Simulation summary

According to LDA, a CuInP2S6-type monolayer of CuSbP2Se6 (in a form with no polar shift, on the polar form's lattice) (remark: not checked against measurements) has a ΔE relative to the polar state of 39.36 meV per 10-atom cell.